First-principles data

| crystal | symmetry | case | functional | remark | result |
|---|---|---|---|---|---|
| Al4AsSe3 | I4/mmm | - | LDA | - | density of states within about 0.2 eV of the Fermi energy 0.309 states/eV per atom |
| TiRh2Al3 | P4/mmm | +1.5% biaxial strain in the (001) plane | AM05 | - | density of states within about 0.2 eV of the Fermi energy 0.404 states/eV per atom; strain-induced change in total energy 4.484 meV per atom; average of the two in-plane principal stresses (tension taken as positive) 3.469 GPa |
| LuNbGe4 | Amm2 | on the lattice of LuHfGe4 | r2SCAN+SOC | - | density of states within about 0.2 eV of the Fermi energy 0.251 states/eV per atom |
| Si2CGe | P63mc | - | PBEsol | - | density of states within about 0.2 eV of the Fermi energy 0.210 states/eV per atom |
| ZnRh₂Mo | P4/mmm, tetragonal | - | HSE12+SOC | - | density of states within about 0.2 eV of the Fermi energy 0.413 states/eV per atom; ⟨v_F⟩ 7.362 10⁵ m/s |
| B2 AlRh | - | -2% (110) biaxial strain | r2SCAN | - | density of states within about 0.2 eV of the Fermi energy 0.264 states/eV per atom; ⟨v_F⟩ 5.780 10⁵ m/s; strain-induced change in total energy 14.48 meV per atom; average of the two in-plane principal stresses (tension taken as positive) -9.201 GPa |
| Sc2NbGaC | P4/mmm | - | HISS | - | density of states within about 0.2 eV of the Fermi energy 0.411 states/eV per atom; G_VRH 106.1 GPa; Young's modulus (Voigt–Reuss–Hill average) 255.1 GPa; elastic constant C11 294.1 GPa; elastic constant C12 35.08 GPa; elastic constant C13 65.76 GPa |
| Mo₃TaW₂ | Cmm2, orthorhombic | - | HSE06 | - | density of states within about 0.2 eV of the Fermi energy 0.368 states/eV per atom |
| PtCu₂Ni | P4/mmm, tetragonal | - | TM | - | density of states within about 0.2 eV of the Fermi energy 1.192 states/eV per atom; ⟨v_F⟩ 2.828 10⁵ m/s |
| Sr2PtPd | Fm-3m | - | OFR2 | - | density of states within about 0.2 eV of the Fermi energy 0.155 states/eV per atom |
| Y₂TeSe | P4mm, tetragonal | - | optB88-vdW | - | density of states within about 0.2 eV of the Fermi energy 0.492 states/eV per atom; ⟨v_F⟩ 5.188 10⁵ m/s |
| In2GaN2As | P3m1 | - | LDA+SOC | - | density of states within about 0.2 eV of the Fermi energy 0.087 states/eV per atom |
| SnAlSc | Cmcm, orthorhombic | - | rSCAN | - | density of states within about 0.2 eV of the Fermi energy 0.387 states/eV per atom |
| TaHf₃C₂N₂ | P4/mmm, tetragonal | - | WC+SOC | - | density of states within about 0.2 eV of the Fermi energy 0.291 states/eV per atom |
| Ni4N | Pm-3m | +2.4% biaxial strain in the (001) plane, other dimensions held | SCAN | doubtful: the cells may be in different spin or electronic states, so their differences needn't come from the stated change | density of states within about 0.2 eV of the Fermi energy 1.289 states/eV per atom; spin polarisation of the electronic states near the Fermi level -57.80 %; largest local magnetic moment (spin contribution) 0.853 μ_B |
| La2AlTe | P4/mmm | on the lattice of La2GaTe | TM | - | density of states within about 0.2 eV of the Fermi energy 0.763 states/eV per atom; ⟨v_F⟩ 3.237 10⁵ m/s |